When Hf3Mn2Ir [P4/mmm] is calculated with DFT-r2SCAN, the theoretical band gap with spin-orbit coupling is 0.00 eV.

When MgN2Zn2 [P-3m1] is calculated with DFT-r2SCAN, the bulk over shear modulus is 2.19, the longitudinal sound speed is 6.44 km/s, the transverse sound speed is 3.43 km/s, the mean sound speed is 3.83 km/s, the Debye temperature is 515 K and the minimum lattice thermal conductivity is 1.5 W/(m K).